First-principles data

Calculations on the gas-phase dissociative electron attachment e⁻ + SiH2(OH) → SiH2⁻ + OH with B2GP-PLYP-D3(BJ)//ωB97X-D3(BJ) (remark: not checked against measurements) yield an Eth (thermochemical, 0 K) of 3.28 eV.
Calculations on the gas-phase negative-ion formation process PbO + e⁻ → O⁻ + Pb with r2SCAN-D4//ωB97X-D3(BJ) (remark: not checked against measurements; an atom's spin-orbit lowering may be too small) yield an Eth (thermochemical, 0 K) of 2.61 eV.
With r2SCAN-D4//ωB97X-D3(BJ), we obtain for the gas-phase dissociative electron attachment e⁻ + As(tBu)Cl2 → AsCl2 + tBu⁻ (remark: not checked against measurements) an Eth (thermochemical, 0 K) of 2.41 eV.
With ωB97M-V//ωB97X-D3(BJ), we obtain for the gas-phase ion-pair formation e⁻ + HfCl3(dmp) → HfCl3⁻ + dmp⁺ (rearranged) + e⁻ (dmp: 3-dimethylaminopropyl) (remark: not checked against measurements) an Eth (thermochemical, 0 K) of 7.81 eV.
Calculations on the gas-phase dissociative ionization e⁻ + Al(O)H → AlO + H⁺ + 2 e⁻ with r2SCAN-D4//ωB97X-D3(BJ) (remark: not checked against measurements) yield an Eth (thermochemical, 0 K) of 16.56 eV.
Calculations on dissociative electron ionisation of an isolated SnCl₃(OSiH₃) molecule into SnCl₃⁺, neutral SiH₃O and 2 outgoing electrons with PBE0-D3(BJ)//ωB97X-D3(BJ) (remark: not checked against measurements) yield an Eth (thermochemical, 0 K) of 12.29 eV.
Calculations on the gas-phase dissociative ionization e⁻ + MoF5(NHtBu) → MoF4(NHtBu) + F⁺ + 2 e⁻ with B2GP-PLYP-D3(BJ)//ωB97X-D3(BJ) (remark: not checked against measurements) yield an Eth (thermochemical, 0 K) of 20.72 eV.
Calculations on the formation of the SnH⁺/O⁻ ion pair in electron collisions with free Sn(O)H molecules with CCSD(T)//ωB97X-D3(BJ) (remark: not checked against measurements) yield an Eth (thermochemical, 0 K) of 9.47 eV.
Calculations on the formation of the CCl₂CCl⁺/Cl⁻ ion pair in electron collisions with free C₂Cl₄ molecules (parent molecule: tetrachloroethylene) with ωB97M-V//ωB97X-D3(BJ) (remark: not checked against measurements) yield an Eth (thermochemical, 0 K) of 8.95 eV.
With ωB97M-V//ωB97X-D3(BJ), we obtain for O atom elimination from HfOI₂ upon gas-phase electron capture to leave the HfI₂⁻ anion (remark: not checked against measurements) an Eth (thermochemical, 0 K) of 5.85 eV.
Calculations on the gas-phase electron-impact dissociative ionization MoCl₅(OH) + e⁻ → Cl⁺ + MoCl₄(OH) + 2e⁻ with r2SCAN-D4//ωB97X-D3(BJ) (remark: not checked against measurements) yield an Eth (thermochemical, 0 K) of 14.67 eV.
With B2GP-PLYP-D3(BJ)//ωB97X-D3(BJ), we obtain for the gas-phase dissociative electron attachment e⁻ + Hdmap → CH3CH(CH2)OH + NMe2⁻ (parent molecule: 1-dimethylamino-2-propanol) (remark: not checked against measurements) an Eth (thermochemical, 0 K) of 2.90 eV.
Calculations on the gas-phase dissociative ionization e⁻ + PH2(SMe) → PH(SMe)⁺ + H + 2 e⁻ with r2SCAN-D4//ωB97X-D3(BJ) (remark: not checked against measurements) yield an Eth (thermochemical, 0 K) of 10.72 eV.
With B2GP-PLYP-D3(BJ)//ωB97X-D3(BJ), we obtain for the gas-phase dissociative ionization e⁻ + BCl3(PH3) → BCl3⁺ + PH3 + 2 e⁻ (remark: not checked against measurements) an Eth (thermochemical, 0 K) of 11.67 eV.
With ωB97M-V//ωB97X-D3(BJ), we obtain for the gas-phase electron-impact dissociative ionization ZrCl₃(O₂CH) + e⁻ → O₂CH⁺ (rearranged) + ZrCl₃ + 2e⁻ (remark: not checked against measurements) an Eth (thermochemical, 0 K) of 12.73 eV.
With r2SCAN-D4//ωB97X-D3(BJ), we obtain for electron-impact polar dissociation of NI gas to I⁻ + N⁺ (remark: not checked against measurements) an Eth (thermochemical, 0 K) of 13.68 eV.
Calculations on the formation of the CFI₂⁺/H⁻ ion pair in electron collisions with free CHFI₂ molecules with B2GP-PLYP-D3(BJ)//ωB97X-D3(BJ) (remark: not checked against measurements) yield an Eth (thermochemical, 0 K) of 11.02 eV.
Calculations on the gas-phase dissociative electron attachment e⁻ + Ta(O)Me3 → TaMe3 + O⁻ with r2SCAN-D4//ωB97X-D3(BJ) (remark: not checked against measurements; a ground state's spin is unsure) yield an Eth (thermochemical, 0 K) of 7.26 eV.
With r2SCAN-D4//ωB97X-D3(BJ), we obtain for the dipolar dissociation (DD) of an isolated ZnCl(O₂CH) molecule by electron impact to give ZnCl⁻ and isomerized O₂CH⁺ (remark: not checked against measurements) an Eth (thermochemical, 0 K) of 9.86 eV.
Calculations on the gas-phase electron-impact dissociative ionization e + CH₂OH → HCHO⁺ + H + 2e (parent molecule: hydroxymethyl radical) with B2GP-PLYP-D3(BJ)//ωB97X-D3(BJ) (remark: not checked against measurements) yield an Eth (thermochemical, 0 K) of 12.04 eV.
Calculations on the gas-phase electron-impact dissociative ionization e + CF₃NF₂ → NF₂CF₂⁺ + F + 2e (parent molecule: pentafluoromethylamine) with PBE0-D3(BJ)//ωB97X-D3(BJ) yield an Eth (thermochemical, 0 K) of 13.83 eV.
Calculations on the gas-phase dissociative electron attachment e⁻ + ZnEt(NEtMe) → Zn(NEtMe) + C2H5⁻ with PBE0-D3(BJ)//ωB97X-D3(BJ) (remark: not checked against measurements) yield an Eth (thermochemical, 0 K) of 3.27 eV.
With r2SCAN-D4//ωB97X-D3(BJ), we obtain for the gas-phase dissociative ionization e⁻ + 1,4-C6H4F2 → C6H3F2 (SMILES Fc1[c]cc(F)cc1) + H⁺ + 2 e⁻ (parent molecule: 1,4-difluorobenzene) an Eth (thermochemical, 0 K) of 18.29 eV.
With CCSD(T)//ωB97X-D3(BJ), we obtain for the gas-phase dissociative ionization e⁻ + BH(OH)2 → B(OH)2⁺ + H + 2 e⁻ (remark: not checked against measurements) an Eth (thermochemical, 0 K) of 11.34 eV.